{"formula": "MgCd2Hg2Te5(010)", "sg": "Imm2, #44", "case": "4.6 Å thick layer", "xc": "optB88-vdW", "ionization energy [eV]": 5.46}
{"formula": "monoclinic RuP4(010)", "case": "11.6 Å thick layer", "xc": "DFT (LDA)", "ionization energy [eV]": 5.37}
{"formula": "NaTl2AlF6", "sg": "Fm-3m", "case": "(110) surface, 8.8 Å film", "xc": "DFT (LDA)", "ionization energy [eV]": 7.08}
{"formula": "ordered SrS0.25Se0.75(110)", "sg": "P2/c, #13", "case": "11.0 Å thick layer", "xc": "DFT (PBEsol)", "ionization energy [eV]": 4.70}